Simulation summary

Task: estimate the DFT (PBEsol) result for LaAuCu2 [Cmcm].
Answer: volume 18.8 Å³ per atom

Task: estimate the DFT (PBEsol) result for Pt2Au2Cu3 [P-1, no. 2] (remark: doubtful: it relaxed to a cell whose proportions differ from the given one's by over 8%).
Answer: volume 14.2 Å³ per atom